Q: What does r2SCAN with spin–orbit coupling give for KBS4O14 (Cc)?
A: The energy separation of the spin-split valence bands is 0.00 meV and the magnitude of the conduction-band spin splitting is 0.00 meV.

Q: What does r2SCAN with spin–orbit coupling give for Cu3VO4 (I-42m)?
A: The energy separation of the spin-split valence bands is 12 meV and the magnitude of the conduction-band spin splitting is 0.00 meV.

Q: What does r2SCAN with spin–orbit coupling give for Ca6AsN2Br3 (C2/m)?
A: The energy separation of the spin-split valence bands is 0.00 meV, the valence-band spin-splitting strength αv is 0.00 eV Å, the magnitude of the conduction-band spin splitting is 0.00 meV and the conduction-band spin-splitting coefficient α is 0.00 eV Å.

Q: What does r2SCAN with spin–orbit coupling give for CdIBr2 (P-1)?
A: The energy separation of the spin-split valence bands is 0.00 meV, the valence-band spin-splitting strength αv is 0.00 eV Å, the magnitude of the conduction-band spin splitting is 0.00 meV and the conduction-band spin-splitting coefficient α is 0.00 eV Å.

Q: What does r2SCAN with spin–orbit coupling give for C22H30NiS4 (P-1)?
A: The energy separation of the spin-split valence bands is 0.00 meV, the valence-band spin-splitting strength αv is 0.00 eV Å, the magnitude of the conduction-band spin splitting is 0.00 meV and the conduction-band spin-splitting coefficient α is 0.00 eV Å.

Q: What does r2SCAN with spin–orbit coupling give for Cs2TlSb2Cl9 (P-3m1)?
A: The energy separation of the spin-split valence bands is 0.00 meV, the valence-band spin-splitting strength αv is 0.00 eV Å, the magnitude of the conduction-band spin splitting is 0.00 meV and the conduction-band spin-splitting coefficient α is 0.00 eV Å.

Q: What does r2SCAN with spin–orbit coupling give for Zn(HSeO3)2·2H2O (P21/c)?
A: The energy separation of the spin-split valence bands is 0.00 meV, the valence-band spin-splitting strength αv is 0.00 eV Å, the magnitude of the conduction-band spin splitting is 0.00 meV and the conduction-band spin-splitting coefficient α is 0.00 eV Å.

Task: estimate the r2SCAN with spin–orbit coupling result for K3SeBrF6 (P4/mbm).
Answer: energy separation of the spin-split valence bands 0.00 meV, valence-band spin-splitting strength αv 0.00 eV Å, magnitude of the conduction-band spin splitting 0.00 meV and conduction-band spin-splitting coefficient α 0.00 eV Å

Task: estimate the r2SCAN with spin–orbit coupling result for K2CuSbCl6 (P1).
Answer: energy separation of the spin-split valence bands 40 meV, magnitude of the conduction-band spin splitting 22 meV and conduction-band spin-splitting coefficient α 0.25 eV Å

Task: estimate the r2SCAN with spin–orbit coupling result for alumohydrocalcite (CaAl2(CO3)2(OH)4·4H2O).
Answer: energy separation of the spin-split valence bands 0.00 meV, valence-band spin-splitting strength αv 0.00 eV Å, magnitude of the conduction-band spin splitting 0.00 meV and conduction-band spin-splitting coefficient α 0.00 eV Å

Q: What does r2SCAN with spin–orbit coupling give for Tl2B2Se7 (C2/c)?
A: The energy separation of the spin-split valence bands is 0.00 meV, the valence-band spin-splitting strength αv is 0.00 eV Å, the magnitude of the conduction-band spin splitting is 0.00 meV and the conduction-band spin-splitting coefficient α is 0.00 eV Å.

Task: estimate the r2SCAN with spin–orbit coupling result for Cs2ScInBr6 (R-3).
Answer: energy separation of the spin-split valence bands 0.00 meV, valence-band spin-splitting strength αv 0.00 eV Å, magnitude of the conduction-band spin splitting 0.00 meV and conduction-band spin-splitting coefficient α 0.00 eV Å

Task: estimate the r2SCAN with spin–orbit coupling result for C9H15NO (P21).
Answer: energy separation of the spin-split valence bands 2 meV and magnitude of the conduction-band spin splitting 0.00 meV

Task: estimate the r2SCAN with spin–orbit coupling result for Ca3Al2(SeO3)6 (R-3c).
Answer: energy separation of the spin-split valence bands 0.00 meV, valence-band spin-splitting strength αv 0.00 eV Å, magnitude of the conduction-band spin splitting 0.00 meV and conduction-band spin-splitting coefficient α 0.00 eV Å

Task: estimate the r2SCAN with spin–orbit coupling result for GeSbF5 (P1).
Answer: energy separation of the spin-split valence bands 0.00 meV and magnitude of the conduction-band spin splitting 180 meV

Q: What does r2SCAN with spin–orbit coupling give for Y3ScO6 (R-3)?
A: The energy separation of the spin-split valence bands is 0.00 meV, the valence-band spin-splitting strength αv is 0.00 eV Å, the magnitude of the conduction-band spin splitting is 0.00 meV and the conduction-band spin-splitting coefficient α is 0.00 eV Å.